{"formula": "low-density amorphous InGaZnO4 (mass density 5.53 g/cm³) containing an H_i defect", "case": "simulation cell of 168 atoms, sample ID 3, Fermi level at the conduction band bottom, energies vs. ½H2", "xc": "DD-PBE0", "remark": "a learned potential made the glass; the activation energy is too high, to judge by measurements; the highest saddle's energy is only estimated", "combined formation (lowest) and long-range migration energy, E_f + Eb, in the +1 charge state [eV]": 0.87}